First-principles data

compound & space group & system & functional & remark & result \\
\hline
TiSnSSe$_3$ & P3m1, #156 & neutral tin vacancy (next to 6 Se), 36-site supercell, all Δμ = 0 relative to the elemental phases & r2SCAN+rVV10 & doubtful: it includes the strain energy of another functional's geometry & formation energy 4.54 eV \\
AlB2-type HfB$_2$ & - & fluorine replacing boron, 1 of 16 replaced & vdW-DF3-opt1 & doubtful: it includes the strain energy of another functional's geometry & substitution energy 3.11 eV \\
Si2Se & - & Bi substituting for Se in a sheet, 1 in 16 & r2SCAN+rVV10 & doubtful & electron affinity 4.63 eV \\
rhombohedral BiFeO3 & R3c & Ga substituting for Fe, 1 in 8 & r²SCAN & - & net spin moment of the cell 5 μB; largest spin moment on one atom 3.908 μB \\
MnFe$_2$Ni$_2$ & R$\bar{3}$m, #166 & - & MEAM (force field) & without LO-TO splitting & highest zone-center phonon 282 cm-1 \\
Sn$_2$Pt$_2$SSe$_7$ & Cm, #8 & two-dimensional (2D) nanosheet, 1-layer slab & r2SCAN+rVV10 & - & formation energy -0.39 eV/atom \\
Pd$_2$AgCuIn(11$\bar{2}$0) surface & R3m, #160 & 7.2 Å slab & N12 & doubtful & density of states within about 0.2 eV of the Fermi level 0.481 states/eV per atom \\
FeMn$_2$CoNi$_8$ & P$\bar{3}$1m, #162 & - & GGA-PBEsol & - & formation energy 0.01 eV/atom \\